XeF$_{2}$ adsorbed on Cl-terminated Si(111), with one Cl on each top Si atom, coverage 0.87 × 10¹⁴ cm⁻², molecular state by HSE06-D3//r2SCAN+rVV10 (remark: not checked against measurements; at best metastable, as a reacted form is lower in r2SCAN+rVV10) → E$_{slab}$+ads − E$_{slab}$ − E$_{ads}$,free -0.22 eV
GaMe3 adsorbed on bare Au(111), coverage 0.86 per nm², intact by rev-vdW-DF2 (remark: the same calculation in r2SCAN+rVV10 missed its lab check; the real surface's reconstruction is left out; at best metastable, as a reacted form is lower in r2SCAN+rVV10) → E$_{slab}$+ads − E$_{slab}$ − E$_{ads}$,free -0.56 eV
RuO4 adsorbed on Ru(10-15) precovered with 8.9 NH per nm², 1.35 nm² cell by optB88-vdW//rev-vdW-DF2 (remark: the same calculation in rev-vdW-DF2 missed its lab check on clean surfaces; the layer rearranges into a higher form than its reference, and a lower one may exist) → chemisorption or physisorption energy (negative if bound) -4.47 eV
Ti(N(CH3)2)2Cl2 adsorbed on Al-terminated γ-TiAl(110) precovered with 3.7 N(CH3)2 per nm², 1.37 nm² cell by RPBE//rev-vdW-DF2 (remark: the same calculation in rev-vdW-DF2 missed its lab check on clean surfaces) → chemisorption or physisorption energy (negative if bound) 0.56 eV
chd adsorbed on Mo(110) precovered with 2.3 (EtCp) per nm², 1.75 nm² cell, chd: 1,3-cyclohexadiene by r2SCAN+rVV10//rev-vdW-DF2 (remark: the same calculation in rev-vdW-DF2 missed its lab check on clean surfaces) → chemisorption or physisorption energy (negative if bound) -1.48 eV
SiCl$_{3}$F* on TiSi$_{2}$(131) (C54 phase, Si/Ti termination, cell with a < b < c) by RPBE//rev-vdW-DF2 (remark: the same calculation in rev-vdW-DF2 missed its lab check) → chemisorption or physisorption energy (negative if bound) 0.21 eV, formation energy relative to HF(g), SiH$_{4}$(g), HCl(g) and H$_{2}$(g) -3.01 eV
Al(N(CH$_{3}$)$_{2}$)(CH$_{3}$)$_{2}$ adsorbed at the Al termination of D0₂₃ ZrAl$_{3}$(110) by optB88-vdW//rev-vdW-DF2 (remark: the same calculation in rev-vdW-DF2 missed its lab check; some starts fell apart, so it may be short-lived) → chemisorption or physisorption energy (negative if bound) -1.97 eV, formation energy w.r.t. Al(s) + CH$_{4}$(g) + NH$_{3}$(g) + H$_{2}$(g) 0.63 eV
HCOOH on Ir(111) with 3.9 preadsorbed CO per nm², A = 1.03 nm² by rev-vdW-DF2 (remark: this method missed its lab check on clean surfaces) → chemisorption or physisorption energy (negative if bound) -0.67 eV, ΔΔE_ads vs. clean surface (positive = weaker binding) 0.07 eV